Computed values

With r2SCAN, we obtain for tetragonal Ga<sub>2</sub>Ag<sub>2</sub>Ca (I4/mmm, No. 139) an E<sub>form</sub> of -0.31 eV/atom.

Calculations on TaFeCoNi (Pmmm) with r2SCAN yield an E<sub>form</sub> of -0.11 eV/atom.

With r2SCAN, we obtain for orthorhombic ScSrPO (Pmc2<sub>1</sub>, No. 26) an E<sub>form</sub> of -2.33 eV/atom.

With r²SCAN+rVV10, we obtain for C11H12O5 (P1) an E<sub>form</sub> of -0.42 eV/atom.

With r2SCAN, we obtain for monoclinic Sc<sub>2</sub>Cu<sub>2</sub>Ge<sub>4</sub>O<sub>13</sub> (P2<sub>1</sub>/m, No. 11) an E<sub>form</sub> of -2.10 eV/atom.

Calculations on tetragonal Zn<sub>2</sub>CuPd (P4/mmm, No. 123) with r2SCAN yield an E<sub>form</sub> of -0.34 eV/atom.

Calculations on triclinic C<sub>5</sub>H<sub>8</sub>ClN<sub>5</sub>O<sub>6</sub> (P-1, No. 2) with r²SCAN+rVV10 yield an E<sub>form</sub> of -0.38 eV/atom.

With r²SCAN+rVV10, we obtain for Nb2PdSe6 (C2/m) an E<sub>form</sub> of -0.81 eV/atom.

Calculations on monoclinic PuCsGeTe<sub>3</sub> (P2<sub>1</sub>/m, No. 11) with r²SCAN+rVV10 yield an E<sub>form</sub> of -0.98 eV/atom.

Calculations on CsTlMn2Br6 (C2/c) with r²SCAN+U+rVV10 yield an E<sub>form</sub> of -1.30 eV/atom.

Calculations on tetragonal ZnRuZr<sub>6</sub> (I4/mmm, No. 139) with r2SCAN yield an E<sub>form</sub> of -0.22 eV/atom.

Calculations on trigonal CeAgKF<sub>6</sub> (P-3, No. 147) with r2SCAN yield an E<sub>form</sub> of -3.23 eV/atom.

With r2SCAN, we obtain for monoclinic PuPdLi<sub>4</sub>O<sub>6</sub> (C2, No. 5) an E<sub>form</sub> of -2.07 eV/atom.

With r²SCAN+rVV10, we obtain for triclinic C<sub>24</sub>H<sub>22</sub>Cl<sub>2</sub>N<sub>4</sub>O<sub>6</sub> (P-1, No. 2) an E<sub>form</sub> of -0.23 eV/atom.

With r2SCAN, we obtain for Fe3GaSn2 (P6/mmm) an E<sub>form</sub> of 0.00 eV/atom.

With r2SCAN, we obtain for orthorhombic InRh<sub>5</sub>Zr<sub>2</sub> (Pbam, No. 55) an E<sub>form</sub> of -0.82 eV/atom.